First-principles data

* AlMn4C2As in P-6m2, #187, (11-20) slab, 7.3 Å film: HISS (remark: doubtful) E_vac − EF 4.4 eV
* full-Heusler SnCo2Mn, arsenic-for-cobalt substitution, 1 in 16: DFT-r2SCAN substitution energy 1.6 eV
* Sc6FeSe2 in P-62m: DFT-r2SCAN formation enthalpy -0.8 eV/atom
* PtMo12Si3 in Pmmm, #47, neutral carbon interstitial, 32-atom cell, from the pure elements: DFT-PBEsol formation enthalpy 2.9 eV
* Tl3FrI4 in Cmmm, #65, neutral thallium on the iodine site (next to 1 Fr and 5 Tl), 32-atom cell: DFT-PBEsol M_tot per cell 2 μ_B, largest atomic spin magnetic moment 0.438 μ_B
* As7P in P1, #1: PET-OMat-S (machine-learned potential) (remark: doubtful: it includes the strain energy of another functional's geometry) mixing energy relative to P and As in the Cmce structure 14.46 meV/atom
* RhSnTe in P21/c: PET-OMAD-S+D3(BJ) (machine-learned potential) bulk modulus B0 111 GPa
* Al4Ti2Y in I4/mmm, #139, (100) slab, 6.8 Å film: rMS-RPBEl (remark: doubtful: it includes the strain energy of another functional's geometry) E_surf 1.7 J m⁻²
* AlMo2WN4 in P3m1, #156: rev-vdW-DF2 mean density of states in a window of roughly ±0.2 eV centred on EF 0.595 states/eV per atom
* InNiZrSe3 in Cmcm, #63, neutral nickel on the zirconium site, 36-atom cell: v2-sregTM mean density of states in a window of roughly ±0.4 eV centred on EF 0.629 states/eV per atom
* MoRh4Pt4 in I4/mmm: v2-sregTM mean density of states in a window of roughly ±0.4 eV centred on EF 0.977 states/eV per atom
* Mo4W5 in I4/mmm, #139: DFT-r2SCAN calculated electronic band gap 0.0 eV